DFT results

Calculations on V_O–N complex near the a-HfO2/a-SiO2 interface, model 2 (0.3 Å into the amorphous HfO2 from interface 1) with TASK (remark: one site in one model; the same calculation in HSE06 missed its lab check) yield an ε(+1/0) − E_VBM, a-HfO2 of 1.35 eV and an ε(0/-1) − E_VBM, a-HfO2 of 1.75 eV.